Simulation summary

With learned potential, on a structure that it relaxed and DFT didn't, we obtain for the ScCoGa$_{5}$(112) surface [P4/mmm] a nitrogen adsorption energy predicted by a machine-learning interatomic potential on a structure optimised by the potential rather than by DFT of -0.41 eV, a N$_{2}$ adsorption energy E$_{ads}$ by machine-learned force field (MLFF-optimised geometry, not re-optimised with DFT) of -0.51 eV and a MLIP adsorption energy of N relative to that of N$_{2}$ (MLIP-relaxed structure, no DFT relaxation) of 0.10 eV.
Calculations on the CoNi$_{2}$Rh$_{2}$IrPt$_{4}$(105) surface [P4mm] (slab: large) with learned potential, on a structure that it relaxed and DFT didn't yield a nitrogen adsorption energy predicted by a machine-learning interatomic potential on a structure optimised by the potential rather than by DFT of -0.09 eV, an oxygen adsorption energy predicted by a machine-learning interatomic potential on a structure optimised by the potential rather than by DFT of 0.60 eV and a MLIP-predicted adsorption energy difference (N minus O) at the MLIP-optimized geometry without DFT reoptimization of -0.70 eV.
Calculations on the (111) face of NbO (niobium monoxide) [Pm-3m] with learned potential, on a structure that it relaxed and DFT didn't yield a nitrogen adsorption energy predicted by a machine-learning interatomic potential on a structure optimised by the potential rather than by DFT of -2.21 eV.
With learned potential, on a structure that it relaxed and DFT didn't, we obtain for the (010) surface of La2Ni3 [Cmcm] a nitrogen adsorption energy predicted by a machine-learning interatomic potential on a structure optimised by the potential rather than by DFT of -1.29 eV.
Calculations on the (20-1) face of OsGe$_{2}$ (osmium digermanide) [C2/m] with learned potential, on a structure that it relaxed and DFT didn't yield a nitrogen adsorption energy predicted by a machine-learning interatomic potential on a structure optimised by the potential rather than by DFT of 0.68 eV, an oxygen adsorption energy predicted by a machine-learning interatomic potential on a structure optimised by the potential rather than by DFT of 0.77 eV and a MLIP-predicted adsorption energy difference (N minus O) at the MLIP-optimized geometry without DFT reoptimization of -0.08 eV.